1. GaAlO3 in Cm: PBE d_avg (Ga site to first-shell neighbours) 1.952 Å